DFT results

α-cristobalite SiO2(101) with 4.9 single silanols per nm², etch step (*O)2SiF2 + HCl(g) → (*O)SiClF2 + *OH (HCl breaking the Si-O back bond; once the site has reacted with 1 HF), 1.63 nm² cell by r2SCAN+rVV10 → Bader charge of the reacting Si atom at the transition state 3.33 e, Bader charge of the reacting O atom at the transition state -1.57 e, Bader charge of the reacting Cl atom at the transition state -0.64 e, Bader charge of the reacting H atom at the transition state 0.58 e